Pd2In (100) surface (#62), 8.4 Å thin film by WC (remark: doubtful: it includes the strain energy of another functional's geometry) => γ_surf 1.43 J/m2
TiTaW (P3m1), (11-20) surface, 11.3 Å film by LDA (remark: doubtful: it includes the strain energy of another functional's geometry) => γ_surf 2.72 J/m2
Hf2Ta3Mo3C8 (#1), neutral Ta-site vacancy (V(Ta)) (site 3 of 3), 32-atom host supercell by r²SCAN => average nearest-neighbor outward relaxation at the defect site 0.035 Å
Zr3Fe2Ir (110) surface (#123), 9.0 Å thin film by r²SCAN => magnetic moment per atom 0.36 μ_B/atom
CaIrO3-type magnesium metagermanate, Be substitutional on Mg (Be(Mg)), 1 out of 6 by r²SCAN => a-axis length 2.794 Å, lattice constant b 9.371 Å, c-axis lattice parameter 7.018 Å, average bond length at the dopant site (8 nearest neighbors) 2.200 Å, relative change in volume per atom 0.994 %
W2S3Se (Pc) by HSE06+D3 => computed minimum direct band gap 2.201 eV
Ta10Nb3 (010) surface (#2), 5.4 Å thin film by r²SCAN => work function Φ 3.83 eV
SrTl, (110) film, about 8 Å thick, with Mg for the outermost Sr by r²SCAN (remark: doubtful) => average DOS within approximately ±0.2 eV of the Fermi level 0.679 states/eV per atom
Zr4GaPN2 (#187), neutral P-site vacancy (V(P)), 32-atom host supercell by r2SCAN+SOC => average DOS within approximately ±0.4 eV of the Fermi level 0.344 states/eV per atom
Cu2AsCl (11-20) surface (#156), 10.0 Å thin film by PBEsol => γ_surf 0.09 J/m2
FePdNi (#107), neutral Ni-on-Fe antisite defect (Ni(Fe)), 27-atom host supercell by r2SCAN+rVV10 => average DOS within approximately ±0.4 eV of the Fermi level 0.684 states/eV per atom, spin polarization P close to the Fermi level -56.97 %, total spin moment per cell 35.14 μ_B, highest spin magnetic moment among all atomic sites 3.263 μ_B
HgGaSbTe (R3m), (11-20) surface, 6.6 Å film by HSE06 => conduction band minimum below the vacuum level 4.35 eV
CrMo3Fe16Rh4 (#215) by MACE-MPA-0 (machine-learned potential) => formation enthalpy -0.01 eV per atom
corundum-type titanium(III) oxide (#167), Cd substitutional on Ti (Cd(Ti)), 1 out of 16 by r²SCAN => a-axis length 5.122 Å, c-axis lattice parameter 13.82 Å, average bond length at the dopant site (6 nearest neighbors) 2.246 Å, relative change in volume per atom 1.489 %
Mg3Y3IrZn2 (#157), neutral Zn-on-Y antisite defect (Zn(Y)), 27-atom supercell, elemental reference states by PET-MAD-S 1.6 (machine-learned potential) => formation energy 1.48 eV
ErCoSi2 (#63) by HSE06 => computed E_g 0.00 eV
double perovskite Ba2CdWO6, neutral Ba-site vacancy (V(Ba)), 30-atom host supercell by PBEsol (remark: doubtful: the moment doesn't fit the electron count, so bands are partly filled on this k-mesh) => total spin moment per cell 1.774 μ_B, highest spin magnetic moment among all atomic sites 0.210 μ_B
Ca5PdAu4 (110) surface (#123), 7.5 Å thin film by r²SCAN => γ_surf 0.72 J/m2
β-yttrium disilicate, Cd substitutional on Si (Cd(Si)), 1 out of 6 by DD-r2SCANH (remark: doubtful) => computed widest band gap in the vicinity of the Fermi level 4.477 eV
SrTiO3 (strontium titanate) (#74), Sb substitutional on Ti (Sb(Ti)), 1 out of 6 by r²SCAN => a-axis length 5.559 Å, lattice constant b 7.833 Å, c-axis lattice parameter 5.567 Å, average bond length at the dopant site (6 nearest neighbors) 1.962 Å, relative change in volume per atom 1.690 %
Ag2CdSnSe4 (#121), P substitutional on Se (P(Se)), 1 out of 20 by PET-OMat-S+D3(BJ) (machine-learned potential) => substitution energy 1.17 eV
ScHfAg (001) surface (#62), 12.0 Å thin film by PBEsol => γ_surf 2.20 J/m2
BaCu2O2 (#141), Mn substitutional on Cu (Mn(Cu)), 1 out of 12 by PBEsol => substitution energy 0.32 eV
Hf8Al2C3N3 (P-3m1), neutral N-on-C antisite (site 1 of 2), 48-atom cell by PBEsol => average DOS within approximately ±0.4 eV of the Fermi level 0.264 states/eV per atom